{"formula": "Pt₂FeCuF₁₂", "sg": "P1̄", "xc": "HSEsol", "largest single-site spin moment (m_max) [μB]": 3.810}
{"formula": "Hg₆SSe₅", "sg": "R3", "case": "on the lattice of Cd6SSe5", "xc": "PBE0", "theoretical band gap [eV]": 0.71}
{"formula": "WTiLi₂O₆", "sg": "R3", "case": "at 9 GPa", "xc": "PET-OMat-S (machine-learned potential)", "V/N [Å³ per atom]": 10.0}
{"formula": "PbFCl-type SrFCl", "xc": "LDA (VWN)", "direction-averaged hole mass mh (harmonic mean) [mₑ]": 1.415}
{"formula": "PdRuSi", "sg": "P-62m", "case": "+1% biaxial strain in the (0001) plane", "xc": "PBE", "density of states within about 0.2 eV of the Fermi energy [states/eV per atom]": 0.983, "largest single-site spin moment (m_max) [μB]": 0.001}
{"formula": "Ba2LaNbO6", "sg": "C2/m", "case": "-1.2% biaxial strain in the (001) plane", "xc": "r2SCAN", "electron band mass [mₑ]": 0.82}
{"formula": "In2Ga3PSb4", "sg": "R3m", "case": "-3% biaxial strain in the (10-10) plane, other dimensions held", "xc": "PBE", "remark": "doubtful: the k-mesh, or the interpolation on it, may be too coarse", "density of states within about 0.2 eV of the Fermi energy [states/eV per atom]": 0.079}
{"formula": "ordered ZnZr₀.₅Ti₀.₅O₃", "sg": "C2/m", "case": "+2% biaxial strain in the (001) plane", "xc": "PBE", "maximum first-shell bond length around oxygen [angstrom]": 2.226, "strain perpendicular to the (001) plane [%]": -1.675}
{"formula": "ordered GaSe₀.₇₅S₀.₂₅", "sg": "P3m1", "xc": "GW (G0W0@PBE)", "theoretical lowest direct bandgap [eV]": 1.923}
{"formula": "tau-boride Al₃Co₂₀B₆", "xc": "PBE", "V/N [Å³ per atom]": 9.8}
{"formula": "PbCoNb", "sg": "F4̄3m", "xc": "GW (G0W0@PBE)", "theoretical band gap [eV]": 0.86}
{"formula": "SiC", "sg": "Fm3̄m", "case": "on the lattice of GeC", "xc": "PBE", "average nearest-neighbour interatomic distance [angstrom]": 2.196, "mean distance d_avg of the 6 nearest atoms from the Si site [angstrom]": 2.196}